[HSE06 hybrid DFT] rock-salt germanium monotelluride: theoretical energy band gap = 0.5 eV [lab value: GeTe (amorphous): optical gap = 0.52 eV (298 K, photon energy where absorption coefficient is 100 cm-1)]
[HSE06 hybrid DFT] Sr₂GaO₃Br in P4/nmm: theoretical energy band gap = 4.0 eV